Calculated properties

1. a-InGaZnO₄ (low density, 5.24 g/cc), In atom (bonded to 5 O at 2.05 to 2.30 Å), defect-free, melt-quenched sample 3: r2SCAN (remark: such values missed their lab check, which had only other elements; a learned potential made the glass) ¹¹⁵In nuclear quadrupole coupling constant (C_Q) -107 MHz, electric field gradient asymmetry parameter 0.88